Simulation summary

We ran MACE-MPA-0 (machine-learned potential) on trigonal CrGaF6 (space group No. 147) and found that its polycrystalline transverse sound velocity is 3.503 km/s and its ΘD (elastic) is 485.3 K. When monoclinic Li2YScS4 (space group No. 10) is calculated with DFT-PBEsol, the polycrystalline transverse sound velocity is 3.446 km/s and the ΘD (elastic) is 429.8 K.